## monoclinic CsLiRbSb (P2₁/m, monoclinic)
PBE0 results
median optical excitation energy: 4.077 eV

## tetragonal CrO₆Sc₂ (I-42m, tetragonal)
r2SCAN results
median optical excitation energy: 5.858 eV

## orthorhombic AlBiGa₂N₄ (Ama2, orthorhombic)
HSE06 results
median optical excitation energy: 6.683 eV

## triclinic AgGaS₃Zn (P1, triclinic)
r2SCAN results
median optical excitation energy: 6.337 eV

## monoclinic BaPbS₄Sr (P2₁/m, monoclinic)
M11 results
median optical excitation energy: 11.43 eV

## trigonal AlAsGa₅N₅ (P3, trigonal), indium on the gallium site (site 3 of 3), with 6.67% indium
LDA results
median optical excitation energy: 5.834 eV

## monoclinic O₃Se₈Te (C2, monoclinic)
HSE06 results
median optical excitation energy: 3.763 eV

## RhPSe (P213)
PBEsol results
median optical excitation energy: 3.081 eV